Computed values

compound, symmetry, case, functional, remark, result
wurtz-stannite CdLi2GeS4, -, -, SevenNet-l3i5 (machine-learned potential), -, ΔEf -0.87 eV/atom
AuGaSe2 (gold gallium selenide), "P42/m, No. 84", -, SevenNet-0 (machine-learned potential), -, lowest optical-branch frequency at the BZ center (negative for an imaginary mode) 31.53 cm⁻¹
TiZrSeTe3, "Pm, No. 6", "In on the Ti site (In_Ti), 1 of 4 replaced", HSE06+D3(BJ), "doubtful: the average over energy may be far from the value at the Fermi level itself, and can even change the other way", N(E) within ~0.4 eV of EF 0.190 states/eV per atom
intermetallic Ti3Cu2, "I4/mmm, No. 139", "(1 1 0) surface plane, 4.3 Å thin film", HISS, -, work function 4.34 eV
V3Ta3SiGe2, "P-62m, No. 189", -, DFT-r2SCAN, -, B0 198 GPa
Pd2Au2Al, I4/mmm, "(110) surface, 8.2 Å film", DFT-HSE06, -, calculated band gap 0.00 eV
Rb2CaThSe4, P2/m, "neutral Se vacancy (next to 1 Ca and 2 Th), 32-atom cell", DFT-r2SCAN, -, average outward breathing displacement of the defect's nearest neighbours -0.013 angstrom; maximum change in position of a host atom 0.074 angstrom
WPt2Ni2, C2/m, -, HSEsol, -, calculated band gap 0.00 eV
Ga2In3As2Sb3, "F222, No. 22", "Zn on the In site (Zn_In) (next to 4 As), 1 of 9 replaced", DFT-r2SCAN, -, cell length a 6.152 angstrom; b lattice parameter 6.142 angstrom; c 31.11 angstrom; ⟨d⟩ from the doped site to its 4 NNs 2.496 angstrom; ΔV/V (per-atom volumes) -1.842 %
InHS, "P-1, No. 2", "Cl on the S site (Cl_S), 1 of 8 replaced", r²SCAN+D4, -, calculated widest DOS gap near the Fermi level EF 1.488 eV; calculated E_LUMO − E_HOMO 0.000 eV
CdCu2SiS2Se2, "Fmm2, No. 42", "Cl on the Se site (Cl_Se), 1 of 8 replaced", DFT-PBEsol, -, calculated widest DOS gap near the Fermi level EF 0.604 eV; calculated E_LUMO − E_HOMO 0.000 eV
ordered Sn0.5Ge0.25Si0.25, "P21/m, No. 11", "(0 1 0) surface plane, 6.4-Å-thick slab passivated with hydrogen", DFT-HSE06, -, calculated smallest valence-to-conduction band gap at the same k-point 2.040 eV; surface formation energy with respect to the bulk and H2 molecules 0.314 J m-2
MgPd2Cu, -, "(110) film, about 11 Å thick, with Mn for the outermost Cu", DFT-PBEsol, -, average nearest-neighbor distance 2.602 angstrom; vertical distance between the top and bottom atoms 9.141 angstrom; substituent–host nearest-neighbor distance in the film 2.620 angstrom
BeH2, I-42d, "neutral O interstitial, 48-atom cell, from the pure elements", r²SCAN+D3(BJ), -, E_form -4.08 eV
ordered Sb2S0.5Te2.5, -, "neutral Sb vacancy (V_Sb) (site 3 of 4) in a sheet, 20 atoms per supercell", DFT-HSE06, doubtful, work function 5.40 eV
ilmenite-type TiNiO3, -, "Hf on the Ti site (Hf_Ti), 1 of 8 replaced", GAM, not the ground state, calculated widest DOS gap near the Fermi level EF 0.748 eV; calculated E_LUMO − E_HOMO 0.748 eV
Ba5Ga5Sn, P-6m2, "Si substituting for Ga (3-fold site), 1 in 20", DFT-r2SCAN, -, N(E) within ~0.4 eV of EF 0.323 states/eV per atom
kesterite-type ZnCu2GeS4, -, "Mo on the Zn site (Mo_Zn), 1 of 4 replaced", DFT-PBEsol, -, substitutional energy 2.19 eV
intermetallic SrRhZnIn, "R3m, No. 160", "(11-20) surface plane, 6.6 Å thin film", DFT-HSE06, -, calculated band gap 0.00 eV
Al2Cu2PtIrTi2, "P-4m2, No. 115", -, DFT-PBEsol, -, N(E) within ~0.4 eV of EF 0.533 states/eV per atom
Sn2S3Te, C2/m, "sheet, 1 layer", HSE06+D3, -, energy of cleavage 0.21 J m-2
CsKZnSn, Amm2, "neutral Cs vacancy, 32-atom cell", r²SCAN+D3(BJ), -, net spin magnetisation per cell 1 μ_B; largest on-site spin moment 0.081 μ_B
intermetallic Pt4ZnIn2Ga, "Fmm2, No. 42", -, DFT-HSE06, -, N(E) within ~0.4 eV of EF 0.292 states/eV per atom
Sr2AgBi, Fm-3m, -, PBEsol+D3(BJ), -, ΔEf -0.73 eV/atom
MgPt3O8 (magnesium platinum oxide), "R-3m, No. 166", "neutral Pt-on-Mg antisite (Pt_Mg), 48-atom host supercell, chemical potentials taken from the elemental phases", optPBE-vdW, doubtful: it includes the strain energy of another functional's geometry, E_form 3.87 eV
intermetallic InAuNiSn, "C2/m, No. 12", "(0 1 0) surface plane, 4.1 Å thin film", r²SCAN+rVV10, -, N(E) within ~0.2 eV of EF 0.491 states/eV per atom
intermetallic RuNi2Cu2, "R-3m, No. 166", -, WC, doubtful: it includes the strain energy of another functional's geometry, ΔEf 0.09 eV/atom
WNbSSe3, "Pmn21, No. 31", -, HSE06+D3(BJ), -, N(E) within ~0.4 eV of EF 0.299 states/eV per atom
Sc3SnO (scandium tin oxide), "P4/mbm, No. 127", "(1 0 0) surface plane, 9.2 Å thin film", optB88-vdW, doubtful: it includes the strain energy of another functional's geometry, γ_surf 1.52 J m-2
L12 SnPt3, -, "Mo on the Sn site (Mo_Sn), 1 of 8 replaced", optB88-vdW, doubtful: it includes the strain energy of another functional's geometry, substitutional energy 0.94 eV
CaMnCl4, P2/m, "sheet, 1 layer", DFT-r2SCAN, doubtful: it includes the strain energy of another functional's geometry, ΔEf -2.15 eV/atom
TiNbCo5Al, Pmm2, -, DFT-r2SCAN, -, N(E) within ~0.4 eV of EF 0.757 states/eV per atom